SnAgBa (P-6m2) by DFT (r2SCAN) => shear modulus 20 GPa, Young's modulus 51 GPa
AcNaS2 (I4_1/amd) by r2SCAN+rVV10 => shear modulus 25.3 GPa, Young's modulus 64 GPa
Mo2SnPbS6 (Pc) by r2SCAN+rVV10 => shear modulus 19 GPa, Young's modulus 51 GPa
Lu2S3 (R-3c) by DFT (PBE) => shear modulus 31.2 GPa, Young's modulus 82 GPa
Fe2CsP5O16 (Pc) by r2SCAN+U => shear modulus 35 GPa, Young's modulus 85 GPa
BiTlO2 (P2/c) by r2SCAN+rVV10 => shear modulus 16 GPa, Young's modulus 40 GPa
ReLi5O6 (C2/m) by DFT (r2SCAN) => shear modulus 69 GPa, Young's modulus 167 GPa
CsBr2F (P4/mmm) by r2SCAN+rVV10 => shear modulus 7 GPa, Young's modulus 19 GPa
Ir3ThSi2 (Imma) by DFT (r2SCAN) => shear modulus 110 GPa, Young's modulus 284 GPa
Ca2BiO6As (Cmc2_1) by DFT (r2SCAN) => shear modulus 32 GPa, Young's modulus 84 GPa
PaOF3 (Cmcm) by r2SCAN+rVV10 => shear modulus 28 GPa, Young's modulus 71 GPa
FeCrB3 (Cmcm) by DFT (r2SCAN) => shear modulus 195 GPa, Young's modulus 463 GPa
ZnNi2La (R-3m) by DFT (r2SCAN) => shear modulus 37 GPa, Young's modulus 98 GPa
BaLu2O4 (Fd-3m) by r2SCAN+rVV10 => shear modulus 33.1 GPa, Young's modulus 91.1 GPa
Rb2Te5 (C2/m) by DFT (r2SCAN) => shear modulus 8 GPa, Young's modulus 20 GPa
Ba2SrV2O8 (R3m) by r2SCAN+rVV10 => shear modulus 36 GPa, Young's modulus 95 GPa
MoV5Ge2B (Amm2) by DFT (r2SCAN) => shear modulus 102 GPa, Young's modulus 261 GPa
HgTlF3 (R3m) by DFT (r2SCAN) => shear modulus 9 GPa, Young's modulus 25 GPa
CoMnVB2 (Imm2) by DFT (r2SCAN) => shear modulus 164 GPa, Young's modulus 402 GPa
PdV6Si (Pm-3) by DFT (r2SCAN) => shear modulus 91 GPa, Young's modulus 237 GPa
Al2MnMgO6 (R3) by DFT (r2SCAN) => shear modulus 137 GPa, Young's modulus 343 GPa
CsCdP (P63/mmc) by DFT (r2SCAN) => shear modulus 20 GPa, Young's modulus 49 GPa
GaZrRh2 (I4/mmm) by DFT (PBE) => shear modulus 68 GPa, Young's modulus 182 GPa
ZnV5B4 (P4/m) by DFT (PBE) => shear modulus 180.7 GPa, Young's modulus 432 GPa
Au2HgIn2Sn (R3m) by DFT (r2SCAN) => shear modulus 14 GPa, Young's modulus 39 GPa
ReWTa (Cmmm) by DFT (r2SCAN) => shear modulus 155 GPa, Young's modulus 397 GPa
AlRu4LaGe3 (I4mm) by DFT (r2SCAN) => shear modulus 77.1 GPa, Young's modulus 199 GPa
Al2BeLi (Cmcm) by DFT (r2SCAN) => shear modulus 51 GPa, Young's modulus 122 GPa
ZnNi2Nb (Fm-3m) by DFT (r2SCAN) => shear modulus 51 GPa, Young's modulus 141 GPa
Ca3AsCl3 (Pm-3m) by DFT (r2SCAN) => shear modulus 28 GPa, Young's modulus 69 GPa
HfZrO2F4 (C2) by DFT (r2SCAN) => shear modulus 48 GPa, Young's modulus 129 GPa
Co3Re2Si (P6_3/mmc) by DFT (r2SCAN) => shear modulus 209 GPa, Young's modulus 521 GPa